Calculated properties

Task: estimate the ωB97M-V//ωB97X-D3(BJ) result for C2F5I⁺ → F⁺ + CF3CFI in the gas phase (parent molecule: pentafluoroiodoethane) (remark: not checked against measurements).
Answer: fragmentation energy at 0 K 12.20 eV

Q: What does LDA give for monoclinic P21/c Hf0.5Zr0.5O2 with 3.12% anion-site N doping and 1.56% of O sites vacant for charge compensation (0% biaxial strain relative to the polar phase's (001) plane, lowest-energy orientation for this phase, one Hf16Zr16O61N2 SQS cell) (remark: not checked against measurements)?
A: The tr(ε^S)/3 (static, relative) is 18.4, the static permittivity normal to the film at fixed strain, with its long axis along the film's normal and its twofold axis in the film's plane is 15.7, the average ion-clamped dielectric constant ε∞ is 5.24, the ε_min^S (static, smallest principal value) is 15.5, the second-largest principal static permittivity at constant strain is 19.5 and the maximum principal value of the clamped static dielectric tensor (constant strain) is 20.1.